Calculated properties

We ran r2SCAN+rVV10 on the reaction H2O(g) → O(surface) + H2(g) on initially clean Nb(110) after adsorption of 19.6 O atoms per nm² (0.92 nm² cell) (remark: this method missed its lab check; a rebuilt layer, which a real surface needn't reach) and found that its mean reaction energy (from zero up to this coverage) is -2.35 eV. We ran HSE06 on Ga-site Ta (Ta(Ga)) in zinc-blende GaP (charge 0, spin 1, about Td symmetry, nucleus: Ta with 4 P at 2.42 to 2.43 Å, part of the defect and with the most spin) (remark: transition-metal guests' couplings missed their lab check; the orbital term is left out, and may be large; the isotropic part lacks core polarization; in a test radical the isotropic part was over 25% off the all-electron value) and found that its axial ¹⁸¹Ta hyperfine coupling b (A∥ = a + 2b) is 0.00 MHz.